DFT results

carborundum in P63mc, Sc_Si at a 30° Si-core Shockley partial on the (0001) basal plane, 4H polytype, Burgers vector 1/3⟨1-100⟩, line along ⟨11-20⟩, glide plane (0001), core structure: glide set, with its core atoms paired along the line, one defect per 12.3 Å of line; HSE06 on r2SCAN geometries (remark: not checked against measurements); most stable charge state at the dislocation core with the Fermi level at mid-gap: -1 e; most stable charge state in the bulk with the Fermi level at mid-gap: -1 e; Fermi level above the bulk VBM at which the defect at the core changes between charge states +1 and -1: 1.36 eV; charge transition level ε(0/-1) in the bulk, relative to the VBM: 0.38 eV